Computed values

| Compound | Case | Theory | Remark | Calculated mean E − E_VBM of the lowest majority-spin Mn d level in the gap [eV] | Calculated bottom of the lowest majority-spin Mn d level in the gap (above the valence band edge) [eV] | Calculated lowest majority-spin Mn d defect level in the band gap, top relative to the VBM [eV] | Occupation of the lowest majority-spin Mn d level in the band gap [%] | Share on Mn of the lowest majority-spin Mn d level in the gap [%] |
|---|---|---|---|---|---|---|---|---|
| 3C-SiC crystal (F-43m) with 1.5×10²¹ manganese atoms per cubic centimeter incorporated on 3.12% of its silicon sites | periodic dopants in the neutral charge state, lattice vectors of the r2SCAN-relaxed undoped host, spin-orbit effects omitted | TASK on r2SCAN geometries | not checked against measurements | 1.38 | 1.20 | 1.59 | 52 | 44 |
| hexagonal SiC (4H, P6₃mc) with 3.0×10²¹ Mn atoms/cm³ occupying 6.25% of the Si positions | periodically repeated neutral dopants, k site coordinated by 4 C, r2SCAN lattice constants of the pristine host, site symmetry 3m, no SOC | LAK on r2SCAN geometries | not checked against measurements; another form is close in energy, and other methods may prefer it | 1.44 | 0.64 | 2.31 | 54 | 55 |
| β-Ga2O3 (C2/m) with Mn on 4.17% of the Ga sites (1.6×10²¹ cm⁻³) | periodic array of neutral dopants, site beside 6 O, at the undoped r2SCAN lattice, site symmetry m, no spin-orbit coupling | HSE06 on r2SCAN geometries | not checked against measurements; another form is close in energy, and other methods may prefer it | 1.24 | 1.15 | 1.32 | 100 | 46 |